First-principles data

transition-state theory on rev-vdW-DF2//r2SCAN+rVV10 run on bare Ru(0001) slab, reaction Si(OH)(OtBu)3 → Si(OtBu)3* + OH* (Si(OH)(OtBu)3 = tris(tert-butoxy)(hydroxy)silane), 1.01 nm² periodic slab, gas held at 10 Pa (remark: this method missed its lab check on sticking probabilities; a lower path may exist; crowded by its periodic images; the product can fall back, so it assumes a further step that takes 1 s; with estimated vibrations) finished: log10 of the net rate per site in s⁻¹ at 150 °C, ignoring competing reactions = 0.2, log10 of the net rate per site in s⁻¹ at 250 °C, ignoring competing reactions = -0.8, log10 of the net rate per site in s⁻¹ at 350 °C, ignoring competing reactions = -3.2, log10 of the net rate per site in s⁻¹ at 450 °C, ignoring competing reactions = -4.9
r²SCAN run on P42/nmc tetragonal HfO₂, Mg on 6.25% of cation sites, compensating O vacancies on 3.12% of O sites, on a (111) polar-phase template at +2% epitaxial strain, in its own energetically favored orientation, one Hf₃₀Mg₂O₆₂ quasirandom configuration (remark: the same calculation in r2SCAN+rVV10 missed its lab check; the tetragonal cell is distorted, and is tetragonal only on average) finished: tr(ε^S)/3 (static, relative) = 29.0, static κ normal to the film at fixed strain, fourfold axis about 55° off the film normal = 24.3, minimum principal static dielectric constant (clamped, constant strain) = 19.6, middle principal static relative permittivity at fixed strain = 30.2, ε_max^S (static, largest principal value) = 37.1